DFT results

We ran rev-vdW-DF2 on Al(CH₂CHCH₂)(CH₃)₂ adsorbed on the (101̄1) facet of Ni₂Al₃ with Al as the terminating layer and found that its ZPE change on adsorption is -0.03 eV, its total net Bader charge summed over the adsorbate atoms is -1.84 e, its adsorption-induced work function shift Δφ for a surface area of 1.21 nm² per adsorbate is 0.07 eV and its highest adsorbate normal-mode frequency (harmonic approximation) is 2997 cm-1.
We ran rev-vdW-DF2 on atomic F adsorbed on Al-terminated D023-ZrAl3(110) and found that its ZPE change on adsorption is 0.05 eV, its total net Bader charge summed over the adsorbate atoms is -0.98 e, its adsorption-induced work function shift Δφ for a surface area of 1.47 nm² per adsorbate is 0.00 eV and its highest adsorbate normal-mode frequency (harmonic approximation) is 334 cm-1.